Be on Ga's site next to interstitial Li in zinc-blende GaAs (space group F-43m) (charge 0, C3v symmetry) was studied in PBEsol at r²SCAN's lattice (remark: may depend on the cell's size and k-points), where its shortest Be–As bond length at the defect equals 2.239 angstrom and its Li–Be bond length at the defect equals 2.421 angstrom.